First-principles data

Compound & System & Functional & Remark & Energy of the transition state relative to the neutral passivated site alone and an electron at the conduction edge of Si0.75Ge0.25 [eV] \\
\hline
a Si dangling bond (backed by two O and one Si) near the interface of SiO2 on Si0.75Ge0.25(110) strained to Si & 1.4 Å into the amorphous SiO2 from interface 1, total charge -1, reaction: Si-H → H in one of that atom's back bonds & HSE06 hybrid DFT & one path at one site in one model; the bonds that change differ from those named; this method missed its lab check & 2.86 \\